Simulation summary

| Compound | Space group | System | Theory | Result | experiment |
|---|---|---|---|---|---|
| Ba2RuNbO6 | Pmmm | - | PBEsol | ρ 7.175 g/cm^3; average nearest-neighbour interatomic distance 2.147 Å; unit-cell parameter a 4.033 Å; b 4.056 Å; lattice parameter c 7.989 Å; mean bond length between the Ru site and its 5 nearest neighbours 2.025 Å | - |
| V₃S₄Se₂ | P3̄m1 | - | rVV10 | ρ 4.313 g/cm^3; average nearest-neighbour interatomic distance 2.406 Å; unit-cell parameter a 3.305 Å; lattice parameter c 17.86 Å; mean bond length between the V site and its 6 nearest neighbours 2.424 Å | - |
| TlGaSeTe | P4₂/mcm | - | PBEsol | ρ 7.261 g/cm^3; average nearest-neighbour interatomic distance 2.731 Å; unit-cell parameter a 8.191 Å; lattice parameter c 6.554 Å | - |
| Y3ScMg4 | Im-3m | - | PBE | ρ 3.204 g/cm^3; average nearest-neighbour interatomic distance 3.253 Å; unit-cell parameter a 7.512 Å; mean bond length between the Mg site and its 8 nearest neighbours 3.253 Å | - |
| YLuO₃ (yttrium lutetium oxide) | R3̄c | - | PBEsol | ρ 7.671 g/cm^3; unit-cell parameter a 5.770 Å; lattice parameter c 14.05 Å; mean bond length between the Y site and its 3 nearest neighbours 2.154 Å | - |
| GeC | R3̄m | at 6 gigapascals | PBE+D3(BJ) | ρ 5.230 g/cm^3; volume strain ε_V -13.25 % | - |
| Al₂Ru intermetallic | Fm3̄m | - | PBEsol | ρ 5.221 g/cm^3; average nearest-neighbour interatomic distance 2.521 Å; unit-cell parameter a 5.821 Å; mean bond length between the Ru site and its 8 nearest neighbours 2.521 Å | Al2Ru (Fddd): density = 6.206 g/cm³ (X-ray) |
| Ba₂TiSnO₆ (barium titanium tin oxide) | Fm3̄m | +0.75% biaxial strain parallel to (110) | PBE | ρ 6.410 g/cm^3; average nearest-neighbour interatomic distance 2.190 Å; min. Ti–1NN distance 1.999 Å; maximum distance from Ti to its first-shell neighbors 2.012 Å; lattice strain perpendicular to the (110) planes -0.447 % | - |
| TiO₂ (titanium oxide) | Fd3̄m | - | r2SCAN | ρ 1.816 g/cm^3; average nearest-neighbour interatomic distance 1.810 Å; unit-cell parameter a 8.360 Å; mean bond length between the Ti site and its 4 nearest neighbours 1.810 Å | TiO2 (phase not stated): density = 4.26 g/cm³ |
| MoIr intermetallic | P3̄m1 | - | PBEsol | ρ 16.21 g/cm^3; average nearest-neighbour interatomic distance 2.666 Å; unit-cell parameter a 2.743 Å; lattice parameter c 9.058 Å; mean bond length between the Mo site and its 12 nearest neighbours 2.770 Å | - |
| SnTiFe₂H₂ (tin titanium iron hydride) | Amm2 | - | PBE | ρ 7.098 g/cm^3; average nearest-neighbour interatomic distance 1.895 Å; unit-cell parameter a 4.464 Å; b 3.085 Å; lattice parameter c 9.524 Å; mean bond length between the Sn site and its 2 nearest neighbours 2.232 Å | - |
| TlNaF2 | R-3m | - | PBEsol | ρ 6.790 g/cm^3; average nearest-neighbour interatomic distance 2.456 Å; unit-cell parameter a 3.488 Å; lattice parameter c 18.48 Å; mean bond length between the Tl site and its 6 nearest neighbours 2.726 Å | - |